Crystal; Space group; Case; Method; Remark; Isotropic ¹⁹³Ir hyperfine coupling a [MHz]
InGaZnO4 (IGZO); #10; iridium substitutional on gallium (Ir_Ga), Ga and Zn ordered in rows, charge +3, spin 1/2, about Cs symmetry, nucleus: Ir with 5 O at 1.79 to 2.04 Å, part of the defect and with the most spin; DD-PBE0 on HSE06 geometries; "transition-metal guests' couplings missed their lab check; much of the isotropic part may be the PAW potential's error; the PAW potential made test molecules' isotropic parts too large; the orbital term is left out, and may be large; the isotropic part lacks core polarization"; -74.5